DFT results

We ran DFT-PBE on Nb6SnSb [#200] (remark: doubtful: the cell and its end members may not have kept one structure) and found that its excess enthalpy over a mechanical mixture of Pm-3n Nb3Sn and Pm-3n Nb3Sb is -2.885 meV per atom.